DFT results

gas-phase reaction ZnCl2(NMe3) → ZnCl2 + NMe3 by a collision-limit estimate on ωB97M(2)//PBE0-D3(BJ) (remark: not checked against measurements) => log10 of an upper bound on the high-pressure rate constant in s⁻¹ at 200 °C 5.1, log10 of an upper bound on the high-pressure rate constant in s⁻¹ at 300 °C 7.1, log10 of an upper bound on the high-pressure rate constant in s⁻¹ at 400 °C 8.6
polar Pca2₁ Hf0.5Zr0.5O2 containing Gd on 18.8% of cation sites together with compensating O-site vacancies on 4.69% of O sites, σ = 0, Hf13Zr13Gd6O61 SQS (one configuration), monodomain, direction 1 = longest axis, direction 3 = +P defined from the fluorite structure by r2SCAN+rVV10 (remark: not checked against measurements; the polar phase is strongly distorted; a more distorted form of the stress-free polar phase is lower) => piezoelectric strain coefficient d33 -1.4 pm/V, piezoelectric strain coefficient d31 4.2 pm/V, piezoelectric strain coefficient d32 -2.1 pm/V, piezoelectric strain coefficient d15 1.9 pm/V, piezoelectric strain coefficient d24 11.5 pm/V, effective d33,f of a film clamped by its substrate, along c -0.96 pm/V
bond cleavage in CH3CH* yielding CH2CH* and H* on the Mo/N-terminated (001) facet of β-phase Mo2N by rev-vdW-DF2 (remark: this method missed its lab check) => activation barrier relative to the adsorbed reactant 0.43 eV
bare monoclinic-phase ZrO2 (-111) substrate, Cl atom (bonded to 2 Zr of the surface) of reacted SiMe3Cl (split into C3H9Si (on O) and Cl (on Zr)), surface coverage 0.75 nm⁻² by HSE06 ΔSCF on r2SCAN+rVV10 geometries (remark: its lab check passed, but had no case like this; other products may be lower) => Cl 2p3/2 XPS peak position on a binding-energy scale zeroed at the adsorbate-free surface's vacuum level and calibrated with one measured line 203.15 eV
amorphous In-Ga-Zn oxide (In:Ga:Zn = 5:1:6), O atom (bonded to 2 In and 2 Zn; 3.60 Å from the defect) at interstitial H (charge +1; as a hydroxyl; nearest metals Zn at 2.2 Å, Zn at 2.5 Å, In at 2.6 Å, In at 2.7 Å and Ga at 2.9 Å) by LAK on r2SCAN geometries (remark: such values missed their lab check; a learned potential made the glass) => electric quadrupole coupling constant C_Q of the O-17 nucleus 1.22 MHz
(2×1) Si(100) with Cl on every dimer atom, one each, after 6.8 nm⁻² of the Cl is displaced by F, reaction Cl(surface) + 1/2 F2(g) → F(surface) + 1/2 Cl2(g), periodic surface cell, 1.18 nm² in area by r2SCAN+rVV10 (remark: this method missed its lab check on metals) => coverage-averaged reaction energy, 0 → this coverage -2.02 eV
bare Mo(110), reaction MoO2Cl2 → MoOCl2* + O* at a full inhibitor layer of methanethiol (bound by MeSH → CH3S* + ½ H2; 7.8 per nm²), less one molecule per cell,, 1.54 nm² cell, gas at 10 Pa by transition-state theory on r2SCAN+rVV10 (remark: not checked against measurements; a higher saddle may lie on the way; the inhibitors move aside, over an unknown barrier; with estimated vibrations) => log10 kr (reverse reaction, kr in s⁻¹) at 400 °C 11.2, log10(forward TOF / s⁻¹) at 400 °C, without the back reaction 4.2
Cl substituting for Si at the coincidence interface of B20 CoSi(001) with Ti(0001), areal solute density 1/1.15 nm⁻², commensurate 6:15 surface cells, θ = 0°, ε(Ti) = 3.4%, -0.5% by DFT-r2SCAN (remark: this method missed its lab check; an idealized interface, with no sites tried inside the Ti; the partner has distorted; a lower structure may exist; a lower, rearranged form isn't counted; the host has moments that may be an artifact; the interface was relaxed in a higher electronic state; the conductor would break within itself first) => Rice-Wang change in work of separation per solute atom, solute on the Ti fracture surface (negative if embrittling) -2.47 eV, change in ideal work of separation per area, solute remaining on the Ti surface -0.34 J/m²
non-crystalline Ga2O3, Ga atom (bonded to 4 O; 3.89 Å from the defect) at an O vacancy holding one H (charge -1; as H on metal; the missing O was bonded to 3 Ga; nearest metals Ga at 1.7 Å, Ga at 1.8 Å, Ga at 2.5 Å, Ga at 3.0 Å and Ga at 3.7 Å) by DFT-r2SCAN (remark: not checked against measurements; a learned potential made the glass; metals trap two of the electrons, and in HSE06 such forms are almost never as stable as charge +1; without the cell's charged background, about 0.2 eV higher per unit of positive charge; with the core hole its sign may differ) => ΔEB(Ga 1s, initial state) with respect to the pristine-film Ga average 0.15 eV, defect-induced initial-state shift in the Ga 1s binding energy of the same atom -0.04 eV
amorphous InGaZnO4 of low density (5.24 g/cm³), O atom (bonded to 1 In and 2 Ga; 2.73 Å from the defect) at interstitial H (charge -1; as a hydroxyl; nearest metals Zn at 2.4 Å, In at 2.6 Å, In at 3.0 Å, Ga at 3.2 Å and Ga at 3.2 Å) by DFT-r2SCAN (remark: such values missed their lab check; a learned potential made the glass; metals trap two of the electrons, and in HSE06 such forms are almost never as stable as charge +1; includes a lasting rearrangement of the glass) => electric quadrupole coupling constant C_Q of the O-17 nucleus 3.75 MHz, η (EFG) 0.50
Ru (space group P63/mmc), Zn on Ru's site at the prismatic ⟨a⟩ edge dislocation, Burgers vector 1/3⟨11-20⟩, line along [0001], glide plane (1-100), one defect per 8.5 Å of line by DFT-PBEsol (remark: the same calculation in r2SCAN missed its lab check in other metals) => defect–dislocation interaction energy, with attraction counted as positive 1.08 eV
bare NiSi(010), in the setting Pnma, whose b is the shortest axis, reaction BuSH → C4H9S* + H* (by C-H scission; BuSH = butanethiol), 1.13 nm² cell by r2SCAN+rVV10 (remark: this method missed its lab check on barriers; the slab has a lower form) => ETS − EIS, with the adsorbed state as initial state (IS) 1.14 eV, ETS relative to the separated reactants -0.22 eV